formula, symmetry, system, theory, result, measured
Ag1 Sb1 Te1, C2/m, -, r2SCAN meta-GGA, calculated density 6.68 g/cc; E_hull (compound itself excluded from the hull) 45 meV/atom; cohesive energy 2.60 eV per atom; DOS at EF 0.20 per eV per atom, -
Be1 N16 Ni32, I4/mmm, spin polarization neglected, r2SCAN meta-GGA, calculated density 7.73 g/cc; cohesive energy 4.56 eV per atom; DOS at EF 0.732 per eV per atom, -
alpha-ThSi2-type LaSi2, I41/amd, no spin, r2SCAN meta-GGA, calculated density 4.94 g/cc; cohesive energy 5.13 eV per atom; DOS at EF 0.445 per eV per atom, "LaSi2 (tetragonal, I41/amd): density = 5.14 g/cm³ (theoretical density)"
Co1 Si15 Zr48, P1, -, r2SCAN meta-GGA, calculated density 6.11 g/cc; E_hull (compound itself excluded from the hull) 34 meV/atom; cohesive energy 5.99 eV per atom; DOS at EF 0.97 per eV per atom, -
Ni8InB15O32, P1, -, r2SCAN+U, calculated density 4.68 g/cc; E_hull (compound itself excluded from the hull) 75 meV/atom, -
Cu2CdSiTe4, Pmn21, -, r2SCAN+rVV10, calculated density 5.86 g/cc; E_hull (compound itself excluded from the hull) 11 meV/atom; cohesive energy 3.26 eV per atom, "Cu2CdSiTe4 (tetragonal, I-42m): density = 5.8811 g/cm³ (calculated from X-ray cell)"
I1 Ir1 Pr1, P-3m1, -, r2SCAN+D4, calculated density 8.06 g/cc; E_hull (compound itself excluded from the hull) -26 meV/atom; DOS at EF 0.29 per eV per atom, -
As16 Hf1 Hg7, P1, -, r2SCAN+rVV10, calculated density 7.97 g/cc; E_hull (compound itself excluded from the hull) 143 meV/atom; cohesive energy 2.50 eV per atom; DOS at EF 0.12 per eV per atom, -
F8 Hf1 Hg1 Li2, I-4, -, r2SCAN meta-GGA, calculated density 6.49 g/cc; E_hull (compound itself excluded from the hull) -5 meV/atom; cohesive energy 4.61 eV per atom, -
Fe15 Mn2 Sm2, R-3m, -, r2SCAN meta-GGA, calculated density 7.68 g/cc; E_hull (compound itself excluded from the hull) 63 meV/atom; DOS at EF 0.80 per eV per atom, -
LaAuAs2, Fmm2, -, r2SCAN meta-GGA, calculated density 8.90 g/cc; E_hull (compound itself excluded from the hull) 20 meV/atom; cohesive energy 4.19 eV per atom; DOS at EF 0.18 per eV per atom, -
CaPt5Si12, C2/m, -, r2SCAN meta-GGA, calculated density 7.46 g/cc; E_hull (compound itself excluded from the hull) 34 meV/atom; cohesive energy 5.28 eV per atom; DOS at EF 0.16 per eV per atom, -
Mg2 N3 Ta1, Cmc2_1, -, r2SCAN meta-GGA, calculated density 5.70 g/cc; E_hull (compound itself excluded from the hull) 53 meV/atom; cohesive energy 5.56 eV per atom, -
Ca1 Rh6 Si4, P-6m2, -, r2SCAN meta-GGA, calculated density 8.08 g/cc; E_hull (compound itself excluded from the hull) -22 meV/atom; cohesive energy 5.81 eV per atom; DOS at EF 0.32 per eV per atom, -
Ag7 Cr8 Li1 S32 Zr8, Fmm2, -, r2SCAN meta-GGA, calculated density 4.25 g/cc; E_hull (compound itself excluded from the hull) 7 meV/atom; cohesive energy 4.61 eV per atom, -
Ba1 Bi1 Sb1 Zn1, I4/mmm, -, r2SCAN+rVV10, calculated density 7.20 g/cc; E_hull (compound itself excluded from the hull) 1 meV/atom; cohesive energy 3.03 eV per atom; DOS at EF 0.14 per eV per atom, -